formula, case, theory, remark, peak total electron-impact ionisation cross-section [Å²], peak position of the electron-impact ionization cross section [eV]
gaseous TaO2I, name: iododioxotantalum, binary-encounter-Bethe (BEB) theory on Hartree-Fock orbitals with an ωB97M-V threshold, not checked against measurements; Hartree-Fock's electronic state may differ from DFT's, 11.3, 73
gaseous Bi(SiH3)3, name: tris(silyl)bismuth, binary-encounter-Bethe (BEB) theory on Hartree-Fock orbitals with an ωB97M-V threshold, not checked against measurements, 18.6, 56
gaseous InMeCl2, name: dichloro(methyl)indium, binary-encounter-Bethe (BEB) theory on Hartree-Fock orbitals with an ωB97M-V threshold, not checked against measurements, 12.7, 74
gaseous Si(NEtMe)(OMe)3, name: (ethylmethylamino)trimethoxysilane, binary-encounter-Bethe (BEB) theory on Hartree-Fock orbitals with an ωB97M-V threshold, not checked against measurements, 25.0, 82